When ZrMnFe (Amm2) is calculated with r²SCAN+DMFT at 600 K with a fixed double counting, paramagnetic, from the conductivity under 0.5 eV, the DMFT plasma frequency from the optical conductivity below 0.5 eV is 4.16 eV.
When Ca2PtO4 (I4/mmm) is calculated with r²SCAN+DMFT at 600 K with no U on the anions, paramagnetic, from the conductivity under 0.5 eV, the DMFT plasma frequency from the optical conductivity below 0.5 eV is 1.29 eV.
When MnFe3Si4 (R3) is calculated with r²SCAN+DMFT at 600 K with a fixed double counting, paramagnetic, from the conductivity under 0.5 eV, the DMFT plasma frequency from the optical conductivity below 0.5 eV is 2.42 eV.
We ran r²SCAN+DMFT at 600 K with a fixed double counting, paramagnetic, from the conductivity under 0.5 eV on W2MnB2 (P4/mbm) and found that its DMFT plasma frequency from the optical conductivity below 0.5 eV is 4.79 eV.
When HfTi2N2 (R-3m) (double counting: following, bands: r2scan, kelvin: 600, wavelength: 633) is calculated with r²SCAN+DMFT at 600 K with no U on the anions, paramagnetic, from the conductivity under 0.5 eV, the DMFT plasma frequency from the optical conductivity below 0.5 eV is 3.81 eV.
We ran r²SCAN+DMFT at 600 K with no U on the anions, paramagnetic, from the conductivity under 0.5 eV on ZrTiN2 (P4/mmm) and found that its DMFT plasma frequency from the optical conductivity below 0.5 eV is 7.25 eV.
When MnCo3Ge2 (P-3m1) is calculated with r²SCAN+DMFT at 600 K with a fixed double counting, paramagnetic, from the conductivity under 0.5 eV, the DMFT plasma frequency from the optical conductivity below 0.5 eV is 3.63 eV.
When RuVO4 (Cmmm) (double counting: following, bands: r2scan, kelvin: 600, wavelength: 633) is calculated with r²SCAN+DMFT at 600 K with no U on the anions, paramagnetic, from the conductivity under 0.5 eV, the DMFT plasma frequency from the optical conductivity below 0.5 eV is 3.17 eV.